ordered TiPtGe0.5Si0.5 (space group R3m, rhombohedral) / DFT-PBE / V/N: 17.5 A^3/atom
InCsS2 (space group I4/mcm, tetragonal) / DFT-r2SCAN / V/N: 30.7 A^3/atom